First-principles data

At the r²SCAN level, F on O's site next to F on O's site in monoclinic HfO2 (P21/c) (charge -2, on the O site with 3 Hf at 2.04 to 2.14 Å) (remark: such values missed their lab check) shows an initial-state O 1s core-level binding-energy shift relative to the perfect crystal (single atom 3.7 Å from the defect center, lower value of the 2 inequivalent sites at that distance) of -0.45 eV, an initial-state ΔE_B(O 1s) w.r.t. perfect crystal (one atom at r = 3.7 Å from defect center, higher-valued of 2 site types at this r) of -0.36 eV, an O 1s XPS binding energy shift from the pristine host (initial-state approximation, one atom 3.9 Å away from the defect center) of -0.32 eV, an O 1s XPS binding energy shift from the pristine host (initial-state approximation, one atom 4.0 Å away from the defect center) of -0.49 eV, an O 1s XPS binding energy shift from the pristine host (initial-state approximation, one atom 4.1 Å away from the defect center) of -0.29 eV and an O 1s XPS binding energy shift from the pristine host (initial-state approximation, one atom 4.6 Å away from the defect center) of -0.53 eV.